Calculated properties

compound & space group & functional & result & experiment \\
\hline
Cd₂TlAsTe & P3m1 & r²SCANh & theoretical least direct gap 1.01 eV; density 6.99 g/cm³ & - \\
CsSnBr₃ & I4/mcm & HSE06 hybrid DFT & theoretical least direct gap 0.94 eV & - \\
Ba2LaN2Cl & P-3m1 & HSE06 hybrid DFT & theoretical least direct gap 1.61 eV & - \\
Cs₂LiRhF₆ & Fm-3m & HSE06 hybrid DFT & theoretical least direct gap 4.34 eV & - \\
ZnGaPS & Pmn2₁ & HSE06 hybrid DFT & theoretical least direct gap 2.76 eV; density 4.06 g/cm³; energy above competing phases 29 meV/atom & - \\
K4Po3 & R-3m & HSE06 hybrid DFT & theoretical least direct gap 1.47 eV & - \\
AgScS₂ & P3m1 & r²SCAN+rVV10 & theoretical least direct gap 2.26 eV & - \\
BiAlO3 & Cmcm & HSE06 hybrid DFT & theoretical least direct gap 3.98 eV; density 7.42 g/cm³; energy above competing phases 326 meV/atom & BiAlO3 (perovskite, R3c): density 8.201 g/cm³ (from unit-cell volume) \\